DFT-r2SCAN run on quartz (silica) in P3221, no. 154, Hf-for-Si substitution neighboring a Si-site vacancy (Hf_Si–V_Si) (remark: a lower state of Hf_Si–v_Si(+1) may be missing; Hf_Si–v_Si can rearrange into a lower defect) finished: transition level above valence band (+1/0) = 0.24 eV
DFT-HSE06 run on calcite-type indium borate in R-3c, no. 167, Si-for-B substitution (Si_B) finished: transition level above valence band (+1/0) = 4.40 eV, transition level below conduction band (+1/0) = 0.30 eV
DFT-r2SCAN run on CaBi2PdO6(01-12) surface in R3, no. 146, terminated by 2 O, with Ca beneath and, on the other side, O-terminated, with O and 2 Bi beneath finished: mean surface energy = 0.58 J/m², empty surface states below conduction bottom = 0.98 eV, mean tensile surface stress averaged over directions = 0.9 N/m
DFT-HSE06 run on Cu2FeSnS4 in I-42m, (101) surface, ending in half a plane of Sn over S, from the bulk band edges finished: electron affinity = 4.51 eV
r2SCAN+rVV10 run on SrCd2Sb2 in P-3m1, (0001) surface, ending in Cd over Sb, from the bulk band edges finished: ionization energy = 4.23 eV
r2SCAN+rVV10 run on TlUOBr4 in C2/m, no. 12 finished: layer electron affinity = 5.41 eV, layer thickness between outermost nuclei = 3.80 Å, layer spacing in the crystal = 6.39 Å, shortest contact between layers = 3.86 Å
r2SCAN+rVV10 with HSE06 band edges run on Bi2WO4(TeO3)2 in C2/c, Te on W's site finished: zero phonon line (electron capture at charge +1) = 3.50 eV, relaxation energy (electron capture at charge +1) = 1.12 eV, mean phonon energy (electron capture at charge +1) = 48 meV, lower bound on the Huang Rhys factor (electron capture at charge +1) = 23.4, classical barrier to nonradiative capture (electron capture at charge +1) = 1.28 eV, emission peak if radiative (electron capture at charge +1) = 2.39 eV
DFT-HSE06 run on Zr3(AsO4)4(O2)2(1-11) surface in P-1, no. 2, terminated by O (out of 3 O), with 2 O (out of 3 O) and O beneath, from the bulk band edges finished: electron affinity = 5.09 eV